Simulation summary

According to r2SCAN, CdMnCr4S8 in F-43m has a 3p orbital population per S atom (occupied states) of 4.8 and a barycentre of the filled part of the S 3p band referenced to the valence band edge Ev of -3.04 eV. According to r2SCAN+rVV10, C12H16Cl2CuN4O8 in P-1 has a 2p orbital population per N atom (occupied states) of 3.8, a barycentre of the filled part of the N 2p band referenced to the valence band edge Ev of -5.59 eV, a 1s orbital population per H atom (occupied states) of 0.6, a barycentre of the filled part of the H 1s band referenced to the valence band edge Ev of -6.31 eV, a 3d orbital population per Cu atom (occupied states) of 9.3 and a barycentre of the filled part of the Cu 3d band referenced to the valence band edge Ev of -2.26 eV. According to r2SCAN+rVV10, C22H32N8O10PtS4 in P-1 has a 2p orbital population per C atom (occupied states) of 2.5, a barycentre of the filled part of the C 2p band referenced to the valence band edge Ev of -6.22 eV, a 2p orbital population per O atom (occupied states) of 4.8, a barycentre of the filled part of the O 2p band referenced to the valence band edge Ev of -4.48 eV, a 3p orbital population per S atom (occupied states) of 4.3 and a barycentre of the filled part of the S 3p band referenced to the valence band edge Ev of -3.07 eV. According to r2SCAN, La4Ga3 in R-3m has a 5d orbital population per La atom (occupied states) of 2.2, a centre of gravity of the occupied La 5d states with respect to the Fermi energy of -1.54 eV, a 4f orbital population per La atom (occupied states) of 0.1, a centre of gravity of the occupied La 4f states with respect to the Fermi energy of -0.92 eV, a 4s orbital population per Ga atom (occupied states) of 1.2 and a centre of gravity of the occupied Ga 4s states with respect to the Fermi energy of -5.84 eV. According to r2SCAN, YSc2Ru3 in P4/mmm has a 4d orbital population per Y atom (occupied states) of 2.1, a centre of gravity of the occupied Y 4d states with respect to the Fermi energy of -1.93 eV, a 3d orbital population per Sc atom (occupied states) of 1.8, a centre of gravity of the occupied Sc 3d states with respect to the Fermi energy of -1.74 eV, a 4d orbital population per Ru atom (occupied states) of 7.5 and a centre of gravity of the occupied Ru 4d states with respect to the Fermi energy of -1.57 eV. According to r2SCAN, Y3Mg3CuGaAl in P-6 has a 4p orbital population per Ga atom (occupied states) of 2.9, a centre of gravity of the occupied Ga 4p states with respect to the Fermi energy of -1.51 eV, a 3p orbital population per Al atom (occupied states) of 2.9 and a centre of gravity of the occupied Al 3p states with respect to the Fermi energy of -1.49 eV. At the r2SCAN level, Cu5GaSi in Cmcm shows a 3p orbital population per Si atom (occupied states) of 3.4 and a centre of gravity of the occupied Si 3p states with respect to the Fermi energy of -4.65 eV. According to r2SCAN, hexagonal GdCl3 has a 5d orbital population per Gd atom (occupied states) of 1.6, a 4f orbital population per Gd atom (occupied states) of 7.1, a barycentre of the filled part of the Gd 4f band referenced to the valence band edge Ev of -3.70 eV, a 3p orbital population per Cl atom (occupied states) of 5.4 and a barycentre of the filled part of the Cl 3p band referenced to the valence band edge Ev of -1.63 eV.